DFT results

r²SCAN+SOC gives Ba(BrO3)2·H2O (C2/c) a SOC-induced valence-band spin splitting of 0.00 meV, a linear-in-k valence-band spin-splitting parameter of 0.00 eV Å, a conduction-band spin splitting of 0.00 meV and a spin-splitting coefficient α for conduction electrons of 0.00 eV Å.